Calculated properties

We ran r²SCAN on polar Dion–Jacobson phase CsNb2NdO7 and found that its energy of formation is -3.1 eV per atom.

We ran r²SCAN on tetragonal BaNi2Sb2 (space group I4/mmm) and found that its net moment is 0.0 μB per atom.